formula & space group & theory & average Bader volume per In atom [Å3] & average Bader volume per Sn atom [Å3] & average Bader volume per Bi atom [Å3] \\
\hline
In$_{2}$Sn$_{5}$Bi$_{2}$ & No. 12 & r2SCAN+rVV10 & 25.2 & 27.6 & 31.7 \\